Formula, Symmetry, Method, Average interband ε₂ between 800 and 2500 nm
Hf3 Te2, I4/mmm, r2SCAN+rVV10, 10
As2 Cu1 Y2, P63/mmc, r²SCAN, 6.2
FeCo, Cmmm, r²SCAN, 17
Sn1 Ta1 Y1, P4/nmm, r²SCAN, 18
Ir1 Pt7 Rh4, P-3m1, r²SCAN, 70
Hf1 Ir2 La1 Ta1, I-4m2, r²SCAN, 25
La3Ru2Ag, P4/mmm, r²SCAN, 37
La2 Ru1, Pnma, r²SCAN, 30